Calculated properties

r²SCAN ΔSCF on r²SCAN+rVV10 geometries run on (-111) face of monoclinic-phase HfO2 hydroxylated to 2.3 terminal and 2.3 bridging OH nm⁻² with 2.3 coadsorbed H2O nm⁻², surface Hf atom (bonded to 6 O; 2.1 Å below the surface's top heavy atom; one of 3 alike) (remark: its lab check passed, but had no case like this; less sure for a transition metal in a compound) finished: core-level Hf 4f7/2 binding-energy shift (relative to the substrate's own line) = 0.27 eV, initial-state part of the Hf 4f7/2 shift (relative to the substrate's own line) = 0.12 eV, final-state (screening) part of the Hf 4f7/2 shift (relative to the substrate's own line) = 0.15 eV